1. NaO₉P₃Sr [P-1, #2]: HSE electronic permittivity 2.41, refractive index 1.55, birefringence 0.028, reflectance below the gap 0.047, electronic polarisability 14.0 Å³ per formula unit
2. AsBaCa₂Sb [P4mm, #99]: r2SCAN and r2SCAN+rVV10 electronic permittivity 6.21, ionic permittivity 6.38, refractive index 2.49, birefringence 0.091, reflectance below the gap 0.183, electronic polarisability 29.8 Å³ per formula unit